Relaxed structures from a DFT study of C on Ge's site next to a vacancy of Ge in Ge (Fd-3m); at the measured lattice

They can include metastable forms, forms that only their symmetry keeps from distorting, and reference structures, such as a clean host or a free molecule. Many lattices were held, and may come from another functional. Learned potentials proposed many of the starting structures, and made any amorphous part.

A supercell with the defect (1 C and 214 Ge atoms, charge -3, net moment 1 μB), relaxed in HSE06:
215
Lattice="-16.9712 0.0001 0 -0.0001 16.9732 0 0 0 -16.9735" pbc="T T T"
Ge -4.827 6.475 -16.37
Ge -16.272 0.703 -16.264
Ge -10.603 0.7 -16.268
Ge -4.943 0.709 -16.265
Ge -13.442 3.541 -16.264
Ge -7.76 3.555 -16.277
Ge -2.119 3.563 -16.269
Ge -10.603 6.372 -16.264
Ge -13.463 9.19 -16.263
Ge -7.768 9.194 -16.267
Ge -16.372 11.884 -16.344
Ge -10.611 12.017 -16.264
Ge -13.457 14.83 -16.271
Ge -7.766 14.838 -16.263
Ge -2.122 14.835 -16.266
Ge -16.332 6.435 -16.22
Ge -4.795 11.865 -16.02
Ge -0.932 8.077 -15.167
Ge -12.017 2.123 -14.855
Ge -6.354 2.135 -14.856
Ge -0.709 2.132 -14.856
Ge -14.874 4.978 -14.876
Ge -9.147 4.994 -14.854
Ge -3.518 5.025 -14.869
Ge -12.028 7.783 -14.855
Ge -6.24 7.862 -14.896
Ge -9.185 10.61 -14.854
Ge -0.78 13.32 -14.888
Ge -12.03 13.434 -14.852
Ge -14.887 16.227 -14.852
Ge -3.534 16.258 -14.854
Ge -14.897 10.606 -14.848
Ge -6.343 13.416 -14.843
Ge -9.184 16.261 -14.847
C -3.846 10.922 -14.542
Ge -2.017 6.475 -13.561
Ge -4.796 9.447 -13.591
Ge -2.367 11.865 -13.594
Ge -4.921 3.568 -13.466
Ge -7.698 6.44 -13.464
Ge -16.33 9.108 -13.521
Ge -13.451 12.007 -13.451
Ge -16.334 14.775 -13.455
Ge -13.456 0.695 -13.444
Ge -7.775 0.715 -13.44
Ge -2.123 0.709 -13.445
Ge -16.269 3.552 -13.441
Ge -10.591 3.556 -13.446
Ge -13.447 6.367 -13.438
Ge -10.61 9.196 -13.444
Ge -7.78 12.029 -13.43
Ge -10.615 14.851 -13.44
Ge -4.956 14.852 -13.431
Ge -0.732 4.999 -12.063
Ge -3.491 7.862 -12.148
Ge -0.779 10.57 -12.136
Ge -14.856 2.125 -12.03
Ge -9.189 2.131 -12.027
Ge -3.531 2.135 -12.033
Ge -12.02 4.956 -12.03
Ge -6.346 4.97 -12.041
Ge -14.869 7.801 -12.039
Ge -9.178 7.786 -12.037
Ge -12.027 10.609 -12.028
Ge -6.345 10.619 -12.042
Ge -14.862 13.426 -12.034
Ge -9.201 13.443 -12.018
Ge -3.544 13.415 -12.045
Ge -12.03 16.266 -12.025
Ge -6.366 16.275 -12.021
Ge -0.712 16.257 -12.033
Ge -4.924 6.44 -10.689
Ge -16.335 12.002 -10.68
Ge -16.267 0.704 -10.616
Ge -10.61 0.712 -10.614
Ge -4.947 0.715 -10.612
Ge -13.437 3.538 -10.617
Ge -7.768 3.551 -10.619
Ge -2.111 3.555 -10.627
Ge -16.264 6.365 -10.62
Ge -10.603 6.368 -10.617
Ge -13.444 9.192 -10.612
Ge -7.767 9.198 -10.62
Ge -2.121 9.194 -10.619
Ge -10.615 12.021 -10.608
Ge -4.958 12.029 -10.606
Ge -13.447 14.847 -10.611
Ge -2.125 14.838 -10.621
Ge -7.782 14.857 -10.605
Ge -12.025 2.125 -9.198
Ge -6.361 2.131 -9.198
Ge -0.712 2.123 -9.202
Ge -14.852 4.953 -9.202
Ge -9.187 4.957 -9.2
Ge -3.534 4.993 -9.239
Ge -12.018 7.785 -9.201
Ge -6.351 7.786 -9.208
Ge -0.706 7.781 -9.202
Ge -14.888 10.609 -9.228
Ge -9.186 10.614 -9.201
Ge -3.534 10.609 -9.202
Ge -12.03 13.435 -9.193
Ge -6.369 13.443 -9.186
Ge -0.713 13.429 -9.202
Ge -14.858 16.263 -9.196
Ge -9.197 16.272 -9.19
Ge -3.54 16.261 -9.203
Ge -13.44 0.702 -7.78
Ge -7.773 0.712 -7.776
Ge -2.119 0.7 -7.783
Ge -16.264 3.531 -7.786
Ge -10.602 3.538 -7.785
Ge -4.942 3.556 -7.796
Ge -13.433 6.365 -7.787
Ge -7.771 6.368 -7.784
Ge -2.124 6.372 -7.783
Ge -16.272 9.193 -7.778
Ge -10.603 9.195 -7.784
Ge -4.944 9.196 -7.777
Ge -13.457 12.015 -7.787
Ge -7.779 12.021 -7.771
Ge -2.124 12.017 -7.775
Ge -16.268 14.843 -7.778
Ge -10.611 14.847 -7.775
Ge -4.948 14.851 -7.772
Ge -14.855 2.116 -6.365
Ge -9.189 2.126 -6.361
Ge -3.532 2.123 -6.37
Ge -0.707 4.948 -6.373
Ge -12.018 4.952 -6.368
Ge -6.357 4.956 -6.367
Ge -14.848 7.776 -6.369
Ge -9.186 7.785 -6.368
Ge -3.532 7.782 -6.358
Ge -12.025 10.603 -6.361
Ge -6.359 10.609 -6.359
Ge -0.713 10.602 -6.355
Ge -14.862 13.426 -6.355
Ge -9.194 13.435 -6.356
Ge -3.536 13.434 -6.356
Ge -12.026 16.262 -6.36
Ge -6.362 16.266 -6.356
Ge -0.714 16.257 -6.36
Ge -13.436 3.529 -4.95
Ge -10.599 6.365 -4.953
Ge -16.267 0.699 -4.947
Ge -10.606 0.702 -4.946
Ge -4.943 0.695 -4.931
Ge -7.771 3.538 -4.949
Ge -2.124 3.541 -4.944
Ge -16.272 6.366 -4.95
Ge -4.949 6.367 -4.939
Ge -13.448 9.193 -4.938
Ge -7.775 9.192 -4.942
Ge -2.125 9.189 -4.923
Ge -16.278 12.013 -4.925
Ge -10.6 12.015 -4.93
Ge -4.936 12.006 -4.934
Ge -13.441 14.843 -4.945
Ge -7.776 14.847 -4.939
Ge -2.116 14.83 -4.929
Ge -12.021 2.116 -3.531
Ge -6.357 2.125 -3.53
Ge -0.707 2.12 -3.535
Ge -14.846 4.95 -3.539
Ge -9.185 4.953 -3.534
Ge -3.512 4.978 -3.512
Ge -12.017 7.776 -3.538
Ge -6.348 7.801 -3.517
Ge -0.699 7.766 -3.513
Ge -14.89 10.571 -3.496
Ge -9.159 10.609 -3.498
Ge -3.539 10.605 -3.488
Ge -12.031 13.426 -3.524
Ge -6.353 13.426 -3.524
Ge -0.748 13.389 -3.485
Ge -3.535 16.227 -3.499
Ge -14.857 16.256 -3.529
Ge -9.191 16.263 -3.528
Ge -13.439 0.699 -2.118
Ge -7.771 0.704 -2.118
Ge -2.124 0.703 -2.114
Ge -16.269 3.54 -2.117
Ge -10.601 3.531 -2.122
Ge -4.947 3.552 -2.117
Ge -13.436 6.366 -2.114
Ge -7.767 6.365 -2.121
Ge -2.168 6.435 -2.053
Ge -4.866 9.107 -2.055
Ge -10.608 9.193 -2.113
Ge -13.461 12.013 -2.108
Ge -7.707 12.002 -2.051
Ge -16.272 14.826 -2.114
Ge -10.609 14.843 -2.118
Ge -4.932 14.775 -2.052
Ge -16.345 9.219 -2.04
Ge -2.044 11.884 -2.013
Ge -14.851 2.12 -0.707
Ge -9.184 2.123 -0.703
Ge -3.531 2.132 -0.706
Ge -12.014 4.948 -0.707
Ge -6.324 4.998 -0.682
Ge -0.696 4.984 -0.718
Ge -14.872 7.766 -0.715
Ge -9.185 7.781 -0.709
Ge -12.031 10.603 -0.701
Ge -14.9 13.389 -0.666
Ge -9.185 13.429 -0.702
Ge -12.026 16.257 -0.701
Ge -6.354 16.257 -0.702
Ge -0.708 16.258 -0.707
Ge -6.251 10.57 -0.635
Ge -3.5 13.32 -0.635
Ge -3.22 8.076 -0.481
Ge -0.996 10.229 -0.418
